DFT results

Q: What does HSE06 give for Ru on Ge's site in rutile GeO2 (P42/mnm) (charge 0, spin 1, about D2h symmetry, nucleus: Ru with 6 O at 1.95 Å, part of the defect and with the most spin) (remark: transition-metal guests' couplings missed their lab check; the orbital term is left out, and may be large)?
A: The smallest-magnitude principal value of the ¹⁰¹Ru hyperfine tensor is 41.3 MHz, the ¹⁰¹Ru A-tensor eigenvalue with the second-largest absolute value is 97.6 MHz, the ¹⁰¹Ru HFC principal value Ai (largest in magnitude) is 98.4 MHz and the A_iso core-polarization term for ¹⁰¹Ru is 21.3 MHz.